{"compound": "SiO2/Si(001)", "system": "Si atom (bonded to 4 Si at 2.38 to 2.47 Å; 0.9 Å into the Si from the interface) in a stack", "method": "PBEsol ΔSCF on HSE06 geometries", "remark": "atoms' shifts narrowly missed their lab check; one small model of the interface; the frozen core made Si's shifts 12% too large in test molecules", "core-level Si 2p binding-energy shift (relative to the mean line inside the Si) [eV]": 0.30, "initial-state part of the Si 2p shift (relative to the mean line inside the Si) [eV]": 0.27, "final-state (screening) part of the Si 2p shift (relative to the mean line inside the Si) [eV]": 0.03}